Simulation summary

HSE predicts that F_O-Zr_La in hexagonal lanthanum oxide (charge -1, spin 1/2, on the O site with 6 La at a mean 2.73 Å, about C1 symmetry, nucleus: La with 7 O at 2.40 to 3.01 Å, 3.74 Å from the atom with the most spin) (remark: the cell is far too small for this state; the isotropic part lacks core polarization) has an isotropic part of the ¹³⁹La hyperfine tensor of 16.6 MHz and an anisotropic HF constant b of ¹³⁹La (defined by A∥ = a + 2b) of 8.58 MHz.